Computed values

compound  space group  theory  remark  energy relative to the P6/mmm order [meV/atom]
TaNbB4 (tantalum niobium boride)  #71  HSE06  doubtful: it includes the strain energy of another functional's geometry  -1.418
YSiGe  #194  PET-OMat-S (machine-learned potential)  -  15.90